According to r²SCAN+SOC, Cd₄SSe₃(010) surface [C2/m, No. 12] (thickness t = 7.9 Å) has an ionization potential of 5.29 eV.
According to optB88-vdW, GaVO₄(001) surface [C2/m, No. 12] (thickness t = 6.2 Å) has an ionization potential of 7.16 eV.
At the r²SCAN+D3(BJ) level, a sheet of AlSCl [P3m1, No. 156] (2-layer-thick film) (remark: doubtful) shows an ionization potential of 8.17 eV.
At the N12 level, a sheet of Bi2Sb4Se4Te5 [Cm] (2 layers) (remark: doubtful) shows an ionization potential of 4.53 eV.
At the TPSS level, a sheet of ScSCl [Pmmn, No. 59] (3-layer-thick film) shows an ionization potential of 6.78 eV.
At the HISS level, the (010) surface of PbSnSSe [Cm] (6.3 Å film) shows an ionization potential of 5.22 eV.
According to optB88-vdW, TlAsTe₂(112̄0) surface [R3m, No. 160] (thickness t = 10.4 Å) has an ionization potential of 4.69 eV.
According to PBEsol, IrPTe(001) surface [Pbca, No. 61] (thickness t = 6.1 Å) has an ionization potential of 5.06 eV.
At the LDA level, Pb₂Sn₂S₃Se(101̄0) surface [R3̄m, No. 166] (thickness t = 3.6 Å) shows an ionization potential of 4.62 eV.
At the LDA level, GaAl₃P₃As(112̄0) surface [P3m1, No. 156] (thickness t = 5.8 Å) shows an ionization potential of 5.78 eV.
According to HISS, AlBiS₂(112̄0) surface [R3̄m, No. 166] (thickness t = 10.5 Å) has an ionization potential of 5.38 eV.
At the SG4 level, the (010) surface of Cs2SrSn2Se4 [C2/m] (4.2 Å film) (remark: doubtful: the cells may differ in a second way, such as a distortion that only some of them made, so their differences needn't come from the stated change) shows an ionization potential of 4.14 eV.
According to r2SCAN, CdSnS₂(101̄0) surface [P6₃mc, No. 186] (thickness t = 14.1 Å) (remark: doubtful: the cells may differ in a second way, such as a distortion that only some of them made, so their differences needn't come from the stated change) has an ionization potential of 5.10 eV.
At the PBEsol level, the (100) surface of TlSbF6 [C2/m] (7.6 Å film) shows an ionization potential of 8.85 eV.
According to r2SCAN, In_{Sn} in a sheet of SnAt₂ (on 1 of 12 sublattice sites) has an ionization potential of 5.06 eV.
At the vdW-DF3-opt2 level, Rb₂LiCoCl₆(112̄0) surface [P3̄m1, No. 164] (thickness t = 13.7 Å) shows an ionization potential of 5.96 eV.